Simulation summary

At the r2SCAN with HSE06 band edges level, the Sm/InGaP₂ (110) interface (remark: this method failed a lab check: a barrier's change between two contacts on one III–V crystal; this method failed a lab check: a barrier's change between two nitrides or other such compounds on Si or Ge; 4f levels left out) shows an n-SBH of 0.755 eV and a p-SBH of 0.978 eV.
According to r2SCAN+rVV10 with HSE06 band edges, Pm-3m ScPt(110) on Cmc21 Ca3Ti2O7(100) (remark: this method failed a lab check: a barrier's change between two metals on one substrate) has an n-SBH of 0.250 eV and a p-SBH of 3.78 eV.